DFT (r2SCAN) run on VMoC [No. 156], interstitial Fe atom finished: binding energy of an extra iron atom to the host lattice = -3.95 eV, relaxation volume Ω_rel of an interstitial iron atom = 14.7 Å³, change in total magnetization of the cell upon insertion of one Fe atom = 1.7 Bohr magnetons
DFT (r2SCAN) run on Hf2BBi [P63/mmc], interstitial Fe finished: binding energy of an extra iron atom to the host lattice = -2.65 eV, relaxation volume Ω_rel of an interstitial iron atom = 16.9 Å³, change in total magnetization of the cell upon insertion of one Fe atom = 2.15 Bohr magnetons
DFT (r2SCAN) run on Ca2Zr3O8 [No. 12], interstitial Fe atom finished: binding energy of an extra iron atom to the host lattice = -3.48 eV, relaxation volume Ω_rel of an interstitial iron atom = 4.6 Å³, change in total magnetization of the cell upon insertion of one Fe atom = 2 Bohr magnetons
DFT (r2SCAN) run on Ruddlesden-Popper Ba2ZrO4, interstitial Fe atom finished: binding energy of an extra iron atom to the host lattice = -4.29 eV, relaxation volume Ω_rel of an interstitial iron atom = 13.0 Å³, change in total magnetization of the cell upon insertion of one Fe atom = 2 Bohr magnetons
r²SCAN+rVV10 run on ordered CdSe0.25S0.75 [No. 31], interstitial Fe atom (remark: may include the filling of a band) finished: binding energy of an extra iron atom to the host lattice = -2.87 eV
DFT (r2SCAN) run on ThUCu4Si4 [No. 123], interstitial Fe atom finished: binding energy of an extra iron atom to the host lattice = -1.24 eV, relaxation volume Ω_rel of an interstitial iron atom = 9.5 Å³, change in total magnetization of the cell upon insertion of one Fe atom = 1.94 Bohr magnetons
DFT (r2SCAN) run on Ta2V2C3 [No. 12], interstitial Fe atom finished: binding energy of an extra iron atom to the host lattice = -3.17 eV, relaxation volume Ω_rel of an interstitial iron atom = 12.4 Å³, change in total magnetization of the cell upon insertion of one Fe atom = 1.32 Bohr magnetons
DFT (r2SCAN) run on PbZrO3 [Pbam], interstitial Fe finished: binding energy of an extra iron atom to the host lattice = -2.90 eV, relaxation volume Ω_rel of an interstitial iron atom = 12.9 Å³, change in total magnetization of the cell upon insertion of one Fe atom = 2 Bohr magnetons
DFT (r2SCAN) run on Al8Ge [I4/mmm], interstitial Fe (remark: sensitive to the k-mesh, with the framework broken) finished: binding energy of an extra iron atom to the host lattice = -0.91 eV
DFT (r2SCAN) run on MnFe14Si [No. 65], Fe interstitial (remark: with one Mn atom pushed out of its site, with the framework broken) finished: binding energy of an extra iron atom to the host lattice = -3.43 eV
DFT (r2SCAN) run on Ti4AlC3 [No. 194], interstitial Fe atom (remark: with the framework broken) finished: binding energy of an extra iron atom to the host lattice = -1.48 eV
DFT (r2SCAN) run on ZnRuO4 [No. 13], interstitial Fe atom (remark: may include the filling of a band) finished: binding energy of an extra iron atom to the host lattice = 3.46 eV
DFT (r2SCAN) run on cadmium oxide (CdO) [No. 225], interstitial Fe atom (remark: with the framework broken) finished: binding energy of an extra iron atom to the host lattice = -2.75 eV
DFT (r2SCAN) run on Sr3W2O9 [No. 15], interstitial Fe atom finished: binding energy of an extra iron atom to the host lattice = -3.27 eV, relaxation volume Ω_rel of an interstitial iron atom = 18.3 Å³, change in total magnetization of the cell upon insertion of one Fe atom = 2 Bohr magnetons
DFT (r2SCAN) run on beta-silicon nitride, interstitial Fe atom finished: binding energy of an extra iron atom to the host lattice = -4.95 eV, relaxation volume Ω_rel of an interstitial iron atom = 1.6 Å³, change in total magnetization of the cell upon insertion of one Fe atom = 2 Bohr magnetons